First-principles data

At the GGA-PBE level, LiYGa$_4$ (11$\bar{2}$0) [P$\bar{6}$m2] (4.4 Å thin film) shows a surface energy of 0.91 J/m².

At the r2SCAN+rVV10 level, In2SeS [Cm] shows an E$_{form}$ of -0.70 eV atom⁻¹.

According to r²SCAN, C14 YOs$_2$ (10$\bar{1}$0) (13.6 Å thin film) has a mean distance to the closest neighbouring atom of 2.685 Å, a slab thickness d between the centres of the outermost atoms of 12.46 Å and a min. internuclear distance of 2.429 Å.

According to GGA-PBEsol, Y$_2$In$_2$GaN$_5$ [C2/m] has a unit-cell parameter a of 5.773 Å, a b-axis lattice constant of 3.335 Å, a length of lattice vector c of 13.23 Å, a mass density of 7.213 g/cm³, a mean distance to the closest neighbouring atom of 2.314 Å and a mean separation ⟨d⟩ between gallium and its 6 closest neighbors of 2.243 Å.

According to GGA-PBEsol, NiCuAl [I4mm] has a unit-cell parameter a of 2.918 Å, a length of lattice vector c of 8.242 Å, a mass density of 7.061 g/cm³, a mean distance to the closest neighbouring atom of 2.454 Å and a min. internuclear distance of 2.434 Å.

As measured, Fe4N (Pm-3m) has an ordered moment of 2.01 μB (γ' antiperovskite, for Fe, face-centre site Fe II). At the r²SCAN level, Fe$_4$N [Pm$\bar{3}$m] shows a density of states within about 0.4 eV of the Fermi energy of 0.680 states/eV per atom, a degree of spin polarisation around E$_F$ of -74.78 % and a maximum local spin moment of 3.056 Bohr magnetons.

At the DFT-LDA level, orthorhombic PtSi (100) (16.8 Å thin film) (remark: doubtful: the k-mesh, or the interpolation on it, may be too coarse) shows a density of states within about 0.2 eV of the Fermi energy of 0.316 states/eV per atom.

According to GGA-PBEsol, ordered Cd$_{0.5}$Hg$_{0.5}$Te (11$\bar{2}$0) [P3m1] (4.6 Å thin film) has an E$_{vac}$ − E$_{CBM}$ of 3.45 eV.

According to GGA-PBEsol, a film with its surfaces parallel to the (110) planes of HfRu (t ≈ 11 Å, outermost Hf atoms replaced with Li) has a calculated bandgap of 0.00 eV.

According to GGA-PBE, SrNi$_2$Ge$_2$ (100) [I4/mmm] (8.4 Å thin film) has an E$_{vac}$ − E$_F$ of 3.89 eV.

According to GGA-PBEsol, the point defect Te$_{\mathrm{Se}}$ in MgZnSSe [P3m1] (substitution level 1/9) has a substitutional energy of 0.71 eV.

According to DFT-LDA, bcc In (001) (11.2 Å thin film) (remark: doubtful) has a density of states within about 0.2 eV of the Fermi energy of 0.511 states/eV per atom.